First-principles data

Compound  Symmetry  Functional  Result
Ca2Ta2VO8  C2/c  r2SCAN+U  elastic stiffness C44 66.6 GPa; elastic stiffness C55 55.4 GPa; elastic stiffness C66 41.3 GPa; elastic stiffness C15 19.5 GPa; elastic stiffness C25 -7.7 GPa; elastic stiffness C35 28.7 GPa
YCo2Al3  P6/mmm  DFT (r2SCAN)  closest Co–Al contact distance 2.46 angstrom; closest Y–Co contact distance 2.82 angstrom
ZnGa4Sn  P6/mmm  DFT (r2SCAN)  per-atom electron population of the occupied Zn(3d) states 10; EF-referenced center of mass of the occupied Zn 3d partial DOS -7.60 eV; per-atom electron population of the occupied Ga(4s) states 1.2; EF-referenced center of mass of the occupied Ga 4s partial DOS -5.92 eV; per-atom electron population of the occupied Ga(4p) states 2.1; EF-referenced center of mass of the occupied Ga 4p partial DOS -4.22 eV
SrZnP  Pnma  DFT (r2SCAN)  optical dielectric constant (real part, 633 nm) 6.6; imaginary part of the dielectric function at 633 nm 4.1